Q: What does r²SCAN+rVV10 give for La₄PTe₂Se (space group P2/m, #10)?
A: The shear modulus is 36.2 GPa, the Young's modulus is 92.0 GPa, the Poisson ratio is 0.27, the density is 6.22 g/cm³, the hydrostatic bulk modulus is 67.0 GPa and the universal anisotropy index is 1.9.

Q: What does r²SCAN+rVV10 give for AuAsTe (space group Cm, #8)?
A: The shear modulus is 13.3 GPa, the Young's modulus is 36.0 GPa, the Poisson ratio is 0.35, the density is 9.05 g/cm³, the hydrostatic bulk modulus is 38.9 GPa and the universal anisotropy index is 8.7.

Q: What does r²SCAN+rVV10 give for C2H2BrN3Zn (space group P21/c)?
A: The shear modulus is 5.8 GPa, the Young's modulus is 15.5 GPa, the Poisson ratio is 0.33, the density is 2.69 g/cm³, the hydrostatic bulk modulus is 14.5 GPa and the universal anisotropy index is 2.2.

Task: estimate the r2SCAN result for Y₂ZrO₅ (space group Pnma, #62).
Answer: shear modulus 104 GPa, Young's modulus 263 GPa, Poisson ratio 0.26, density 6.15 g/cm³, hydrostatic bulk modulus 185 GPa and universal anisotropy index 0.08

Task: estimate the r2SCAN result for VPd2Cu2 (space group C2/m).
Answer: shear modulus 65.0 GPa, Young's modulus 173 GPa, Poisson ratio 0.33, density 9.75 g/cm³, hydrostatic bulk modulus 166 GPa and universal anisotropy index 1.2

Task: estimate the r2SCAN result for Y₅Rh₂Au (space group I4/mcm, #140).
Answer: shear modulus 18.2 GPa, Young's modulus 50.5 GPa, Poisson ratio 0.39, density 7.22 g/cm³, hydrostatic bulk modulus 72.9 GPa and universal anisotropy index 0.27

Task: estimate the r2SCAN result for Au2Bi (space group Fd-3m).
Answer: shear modulus 23.0 GPa, Young's modulus 64.5 GPa, Poisson ratio 0.40, density 15.5 g/cm³, hydrostatic bulk modulus 111 GPa and universal anisotropy index 0.08
When it is measured, the density is 15.46 g/cm³ (maldonite, synthetic).

Q: What does r2SCAN give for Pt₂ZnIn₂ (space group P3̄m1, #164)?
A: The shear modulus is 46.1 GPa, the Young's modulus is 124 GPa, the Poisson ratio is 0.35, the density is 12.3 g/cm³, the hydrostatic bulk modulus is 133 GPa and the universal anisotropy index is 0.53.

Q: What does r2SCAN give for Ba₂SrPd₉ (space group R3̄m, #166)?
A: The shear modulus is 31.1 GPa, the Young's modulus is 84.3 GPa, the Poisson ratio is 0.35, the density is 9.11 g/cm³, the hydrostatic bulk modulus is 95.7 GPa and the universal anisotropy index is 0.32.

Task: estimate the r²SCAN+rVV10 result for Bi3AlS6 (space group Cmc21).
Answer: shear modulus 20.1 GPa, Young's modulus 54.3 GPa, Poisson ratio 0.35, density 5.77 g/cm³, hydrostatic bulk modulus 59.4 GPa and universal anisotropy index 0.39

Task: estimate the r2SCAN result for YTaIr₂Sb₂ (space group Pmn2₁, #31).
Answer: shear modulus 67.8 GPa, Young's modulus 176 GPa, Poisson ratio 0.30, density 11.6 g/cm³, hydrostatic bulk modulus 143 GPa and universal anisotropy index 0.02

Task: estimate the r2SCAN result for MgZr₆Sn (space group P6̄m2, #187).
Answer: shear modulus 46.9 GPa, Young's modulus 121 GPa, Poisson ratio 0.29, density 6.39 g/cm³, hydrostatic bulk modulus 94.5 GPa and universal anisotropy index 0.07

Task: estimate the r2SCAN result for ZrAgIn (space group P6̄m2, #187).
Answer: shear modulus 54.3 GPa, Young's modulus 138 GPa, Poisson ratio 0.27, density 8.42 g/cm³, hydrostatic bulk modulus 101 GPa and universal anisotropy index 0.07

Task: estimate the r2SCAN result for La (lanthanum metal) (space group P6/mmm, #191).
Answer: shear modulus 7.5 GPa, Young's modulus 20.5 GPa, Poisson ratio 0.37, density 6.19 g/cm³, hydrostatic bulk modulus 26.1 GPa and universal anisotropy index 1.4
Experimentally, La (P63/mmc) has a Young's modulus of 36.6 GPa (298 K), a Poisson's ratio of 0.29 (polycrystal, 298 K) and a bulk modulus of 24.3 GPa (298 K, isothermal). Experimentally, La (dhcp, P63/mmc) has a shear modulus of 14.9 GPa. Experimentally, La (hexagonal, P63/mmc) has a density of 6.19 g/cm³ (298 K).

Q: What does r2SCAN give for K₂Ga₃ (space group I4/mmm, #139)?
A: The shear modulus is 20.4 GPa, the Young's modulus is 48.7 GPa, the Poisson ratio is 0.19, the density is 3.49 g/cm³, the hydrostatic bulk modulus is 25.2 GPa and the universal anisotropy index is 0.92.

Task: estimate the r2SCAN result for Fe₃Pd₄Cu (space group P4/mmm, #123).
Answer: shear modulus 65.3 GPa, Young's modulus 174 GPa, Poisson ratio 0.34, density 10 g/cm³, hydrostatic bulk modulus 177 GPa and universal anisotropy index 0.86